Nb4SiC3 MAX phase(10-10) surface by the study of adsorption in HSE06 (starting from r2SCAN's structures) → O adsorption energy (HSE06) -1.107 eV
wurtzite-derived MgGeN2(100) surface by the study of adsorption in HSE06 (starting from r2SCAN's structures) → O adsorption energy (HSE06) 1.45 eV, S adsorption energy (HSE06) -0.50 eV, HSE06 adsorption energy of O relative to that of S 1.95 eV
CuTa2(103) surface (I4/mmm) by the study of adsorption in HSE06 (starting from r2SCAN's structures) → O adsorption energy (HSE06) -3.186 eV
Zn4MgTe5(11-20) surface (P3m1) by the study of adsorption in HSE06 (starting from r2SCAN+rVV10's structures) → O adsorption energy (HSE06) 1.02 eV, S adsorption energy (HSE06) 0.47 eV, HSE06 adsorption energy of O relative to that of S 0.55 eV
AlB2-type TaB2(10-11) surface by the study of adsorption in HSE06 (starting from r2SCAN's structures) → O adsorption energy (HSE06) -1.241 eV
NiWSi(112) surface (Pnma) by the study of adsorption in HSE06 (starting from r2SCAN's structures) → O adsorption energy (HSE06) -1.366 eV
AgMg2AlTe4 (I-42m), (102) surface by the study of adsorption in HSE06 (starting from r2SCAN+rVV10's structures) → O adsorption energy (HSE06) 0.79 eV, HSE06 adsorption energy of O relative to that of S 0.64 eV
In4AsP3(102) surface (I-42m) by the study of adsorption in HSE06 (starting from r2SCAN+rVV10's structures) → O adsorption energy (HSE06) 1.07 eV, S adsorption energy (HSE06) 0.37 eV, HSE06 adsorption energy of O relative to that of S 0.705 eV
cementite-type Pd3P(110) surface by the study of adsorption in HSE06 (starting from r2SCAN's structures) → O adsorption energy (HSE06) 0.57 eV
Sn2CdBeP4(100) surface (I-4) by the study of adsorption in HSE06 (starting from r2SCAN's structures) → O adsorption energy (HSE06) -0.84 eV, S adsorption energy (HSE06) -0.78 eV, HSE06 adsorption energy of O relative to that of S -0.07 eV
Nb2AlC MAX phase (P63/mmc), (0001) surface by the study of adsorption in HSE06 (starting from r2SCAN's structures) → O adsorption energy (HSE06) -2.698 eV
VZrSi(001) surface (P4/nmm), slab: large by the study of adsorption in HSE06 (starting from r2SCAN's structures) → O adsorption energy (HSE06) -1.706 eV
Al2SbP (I-42d), (102) surface by the study of adsorption in HSE06 (starting from r2SCAN+rVV10's structures) → O adsorption energy (HSE06) 0.19 eV, S adsorption energy (HSE06) -0.38 eV, HSE06 adsorption energy of O relative to that of S 0.56 eV
AgPS(100) surface (Pnma) by the study of adsorption in HSE06 (starting from r2SCAN's structures) → O adsorption energy (HSE06) 0.91 eV, S adsorption energy (HSE06) 0.71 eV, HSE06 adsorption energy of O relative to that of S 0.20 eV
ZrHf5N4(11-2) surface (C2/m) by the study of adsorption in HSE06 (starting from r2SCAN's structures) → O adsorption energy (HSE06) -2.67 eV
B20 RuGe(100) surface (P213) by the study of adsorption in HSE06 (starting from r2SCAN+rVV10's structures) → O adsorption energy (HSE06) 0.86 eV, S adsorption energy (HSE06) -0.95 eV, HSE06 adsorption energy of O relative to that of S 1.817 eV
B6As(01-12) surface (R-3m), slab: large by the study of adsorption in HSE06 (starting from r2SCAN's structures) → O adsorption energy (HSE06) 0.55 eV, S adsorption energy (HSE06) -1.51 eV, HSE06 adsorption energy of O relative to that of S 2.065 eV
NbSmSi(001) surface (P4/nmm) by the study of adsorption in HSE06 (starting from r2SCAN's structures) → O adsorption energy (HSE06) -1.434 eV
BaAl2Te2Se2 (Cccm), (011) surface by the study of adsorption in HSE06 (starting from r2SCAN+rVV10's structures) → O adsorption energy (HSE06) 0.75 eV, S adsorption energy (HSE06) -0.08 eV, HSE06 adsorption energy of O relative to that of S 0.83 eV
CuAu-ordered Ga2AsP(112) surface by the study of adsorption in HSE06 (starting from r2SCAN's structures) → O adsorption energy (HSE06) 0.87 eV, S adsorption energy (HSE06) 0.27 eV, HSE06 adsorption energy of O relative to that of S 0.60 eV
Y2SiTe(10-14) surface (R-3m) by the study of adsorption in HSE06 (starting from r2SCAN+rVV10's structures) (remark: at this coverage) → O adsorption energy (HSE06) -1.22 eV, HSE06 adsorption energy of O relative to that of S 0.63 eV
BeSnP2 (I-42d), (110) surface by the study of adsorption in HSE06 (starting from r2SCAN's structures) → O adsorption energy (HSE06) 0.12 eV, S adsorption energy (HSE06) -0.28 eV, HSE06 adsorption energy of O relative to that of S 0.41 eV
SnBa2Te3(20-1) surface (C2/c) by the study of adsorption in HSE06 (starting from r2SCAN+rVV10's structures) → O adsorption energy (HSE06) 1.34 eV, S adsorption energy (HSE06) 0.14 eV, HSE06 adsorption energy of O relative to that of S 1.20 eV
InZr2N MAX phase(0001) surface by the study of adsorption in HSE06 (starting from r2SCAN's structures) → O adsorption energy (HSE06) -3.299 eV